Calculated properties

Calculations on Mn at the Σ9 (111)/(-1-15) asymmetric [1-10] tilt boundary of an fcc Cu bicrystal (one solute atom per 1.00 nm²) with r2SCAN (remark: not checked against measurements) yield a free-surface segregation energy from a substitutional site in bulk Cu (negative if bound) (solute at its most stable site on either fracture surface) of -0.22 eV.